First-principles data

LDA predicts that Rb3Cl2I (space group P-6m2) has a static k value of 5. PBE predicts that ZrHfS4 (space group Pc) (remark: doubtful: it includes the strain energy of another functional's geometry) has an E_form of -1.6 eV per atom. r2SCAN gives NbMoN2 (space group P321) an electronic density of states near the Fermi level (within about 0.4 eV) of 0.496 states/eV per atom. MACE-MPA-0 (machine-learned potential) gives CdHgC2O6 (space group R-3) a compression modulus of 80 GPa.